First-principles data

We ran r²SCAN+SOC on lanthanum zinc phosphide (LaZn5P) in P4/mmm (lattice fixed to that of LaPd5P) and found that its theoretical band gap is 0.00 eV. When K3WS4 in I-43m is calculated with PBEsol, the theoretical band gap is 0.00 eV. When Mo3S3Se2Te in Cm (+0.75% isotropic strain within the (001) plane) is calculated with SCAN0, the theoretical band gap is 2.00 eV. We ran DD-PBE0 on Ba2TiPbO6 in Amm2 and found that its theoretical band gap is 1.98 eV. We ran HSE06 on Ca6Se3O2 in C2/m (+1% biaxial strain in the (001) plane) and found that its theoretical band gap is 0.72 eV. We ran r²SCANh on BaSrGeSe4 in Pm and found that its theoretical band gap is 2.36 eV. We ran LDA on intermetallic Nb5Mo3 in P4/mmm (+2% isotropic strain within the (100) plane) and found that its theoretical band gap is 0.00 eV. We ran HSE06 on intermetallic Sc3Pd2Pt in P4/mmm and found that its theoretical band gap is 0.00 eV. We ran r2SCAN on ordered In1.5Ga0.5Se3 in R3 and found that its theoretical band gap is 0.00 eV. When magnesium silver iodide (MgAgI3) in R-3 is calculated with r2SCAN, the theoretical band gap is 3.26 eV. Experimentally, Zn (P63/mmc) has a band gap of 0 eV (a metal, no gap). We ran HSE06 on hexagonal close-packed Zn and found that its theoretical band gap is 0.00 eV. When aluminum indium oxide (AlInO3) in P6_3/mmc is calculated with B1WC, the theoretical band gap is 2.71 eV. In the lab, As (amorphous) shows a band gap of 1.18 eV (300 K). We ran GAM on gray As and found that its theoretical band gap is 0.00 eV. When lead cadmium selenide (PbCdSe2) in R-3m (+2% uniaxial deformation along [0001], cell otherwise fixed) is calculated with HSE06, the theoretical band gap is 1.02 eV. When RbCaAt3 in P63/mmc (on the lattice of CsCaAt3) is calculated with r²SCAN+D3(BJ)-ATM, the theoretical band gap is 3.05 eV. When Sr2AlO3H in I4mm (under 6 GPa pressure) is calculated with HSE06, the theoretical band gap is 5.32 eV. When Nb4AuZnC2 in P-6m2 is calculated with HSE06, the theoretical band gap is 0.00 eV. In the lab, unstrained TiO2 (brookite, Pbca) shows a band gap of 3.3 eV. We ran HSE06 on brookite (TiO2) (applied [100]–[001] shear of +6.75%) and found that its theoretical band gap is 3.95 eV. When beryllium zinc cadmium sulfide (BeZn2CdS4) in P-42m is calculated with r2SCAN, the theoretical band gap is 2.72 eV. We ran HSE06 on Ga3AsBi2 in Cmc21 and found that its theoretical band gap is 0.00 eV. When ordered Ba0.75Sr0.25ZnIn in Pm is calculated with r2SCAN, the theoretical band gap is 0.00 eV. We ran HSE06 on ordered Mg0.5Zn0.25Cd0.25Te in Pm (-1.2% isotropic strain within the (001) plane) and found that its theoretical band gap is 2.42 eV. We ran HSE06 on ordered Sc0.4Ga0.4Al0.2N in R3m and found that its theoretical band gap is 2.55 eV. When scandium indium sulfide (ScInS3) in P2_1/m (lattice fixed to that of ScInSe3) is calculated with DD-r²SCANH, the theoretical band gap is 3.31 eV. When Ge5C in P2_1 (under uniaxial strain of +1.5% in the [010] direction) is calculated with MS2, the theoretical band gap is 0.00 eV. We ran r2SCAN on barium calcium magnesium nitride (Ba2CaMgN8) in C2 and found that its theoretical band gap is 0.00 eV. We ran GW (G₀W₀@PBEsol) on Sn2S3Se in C2/m and found that its theoretical band gap is 1.40 eV. We ran HSE06 on intermetallic Sr2Zn2Al in Immm and found that its theoretical band gap is 0.00 eV. We ran r2SCAN on ordered In0.5Al0.5P0.5As0.5 in R3m and found that its theoretical band gap is 1.72 eV. We ran HSE06 on intermetallic BaPt2Au3 in Cmmm and found that its theoretical band gap is 0.00 eV. We ran HSE06 on magnesite (MgCO3) (under 15 GPa pressure) and found that its theoretical band gap is 7.21 eV. We ran HSE06 on SbPO5 in P4/nmm and found that its theoretical band gap is 3.53 eV.